Calculated properties

[r2SCAN on r2SCAN+rVV10 geometries] free-standing (010) slab of monoclinic (P21/c) HfO2 with 6 cation layers, with 1 × (O replaced by 2 F) on each face per 26 Å² cell (remark: not checked against measurements): surface energy σ (mean of both faces, relative to the crystal and free HF and H2O at 0 K) = 0.25 J/m2, relative energy (references: monoclinic P21/c bulk, free HF and free H2O, 0 K) = 69.2 meV per cation, E_sub per substitution of 2 F for one O on the pristine slab, using HF and producing H2O (negative when energetically favoured) = -2.156 eV, size of the vacuum-level shift from one face to the other = 0.00 eV
[LDA on r2SCAN+rVV10 geometries] free-standing (110) slab of tetragonal (P42/nmc) ZrO2 with 6 cation layers, indexed on a 3.6 × 3.6 × 5.2 Å cell, 2×1 cell, bare, held to its symmetry (remark: not checked against measurements; keeps its phase only while its symmetry is held): surface energy σ (mean of both faces) = 1.93 J/m2, energy measured from that of the bulk P21/c monoclinic structure = 585.6 meV per cation, size of the vacuum-level shift from one face to the other = 0.00 eV